Simulation summary

Crystal, Symmetry, Case, Theory, Remark, Specific surface energy [J/m²], experiment
(110) antifluorite dimagnesium stannide surface, Fm-3m, film 9.5 angstroms in thickness, SevenNet-0 (machine-learned potential), -, 0.6, -
(001) B20 chromium monosilicide surface, -, film 11.4 angstroms in thickness, SevenNet-0 (machine-learned potential), -, 1.8, -
(110) ordered Hf0.5Ti0.5Si surface, P21/m, film 6.0 angstroms in thickness, PW91, doubtful: it includes the strain energy of another functional's geometry, 2.1, -
(010) Sc2GeHfO7 surface, Cm, film 4.4 angstroms in thickness, PBEsol, -, 1.3, -
MgZnO2, P3m1, "(11-20) surface, 4.9 Å film", SevenNet-0+D3(BJ) (machine-learned potential), -, 1.5, -
Fe2PtNi9, P-3m1, "(0001) surface, 18.6 Å film", r2SCAN, doubtful: it includes the strain energy of another functional's geometry, 2.3, -
low quartz (silicon(IV) oxide), -, "(10-10) surface plane, film 15.9 angstroms in thickness", PBEsol, doubtful: it includes the strain energy of another functional's geometry, 2.4, "surface energy 1.03 J/m² (quartz, single crystal, (10-10) face, fracture surface energy, may include dissipation, double cantilever beam cleavage)"
(100) Pd3Ag surface, I4/mmm, film 3.9 angstroms in thickness, PBEsol, -, 1.7, -
(11-20) RbO3Br surface, R3m, film 6.1 angstroms in thickness, r2SCAN, -, 0.2, -
MgHf2O5, Cmcm, "(001) surface, 10.4 Å film", PBEsol, -, 1.8, -
(001) Ru2Pt surface, Immm, film 16.5 angstroms in thickness, MACE-MPA-0 (machine-learned potential), -, 3.1, -
(100) Mo2CoS4 surface, C2/m, film 5.6 angstroms in thickness, PET-OMAD-S (machine-learned potential), -, 2.7, -